First-principles data

1. rhombohedral CdNi₈Ca₃ (No. 166): DFT (r2SCAN) (remark: the magnetic order is undecided) site magnetic moment (max.) 0.53 μB, μ_0M_s 0.16 T, magnitude of the spin polarisation of the Fermi-level density of states 55 %, energy gain of the FM state over the most stable alternative spin configuration 2 meV per magnetic atom
2. orthorhombic Co₂LuSiC (No. 63): DFT (r2SCAN) ΔHf -0.56 eV per atom
3. Si: the Si(001) surface with 1 As, 1 Si and 2 H added, structure a8ff56: our DFT code (PBEsol) E_rel (start = 0) -0.55 eV
4. monoclinic PdNiO₄ (100) surface (No. 13): band alignment in G0W0 (on r2SCAN's bands) IP (G0W0) 8.55 eV, G0W0 electron affinity of the most stable surface 6.63 eV
5. trigonal K₅NaI₆O₁₈ (No. 143), spin polarization neglected: DFT (r2SCAN) volume 17.6 Å^3/atom
6. Zn-doped GaAs (10^18.65 cm⁻³) grown at 400 °C with an anion share of 0.5: VASP (PBEsol with hybrid band edges) log10 of the free hole concentration p in cm⁻³ 18.65, common logarithm of the compensating charge per cubic centimetre 14.77, log10 of the solubility limit in cm⁻³ 18.75, supersaturation of the dopant -0.0278 eV
7. triclinic Er₄Cu(C₂O₄)₂(HPO₃)₄(OH)·7H₂O (No. 1): an optimally tuned hybrid (PBE-based) tuned short-range exact-exchange admixture 34.3 %, ⟨r²⟩ − ⟨r⟩² of the Wannier function used for tuning 1.99 Å²
8. BaPtZn (P63/mmc), (10-12) surface: r2SCAN+rVV10 E_surf 0.77 J m-2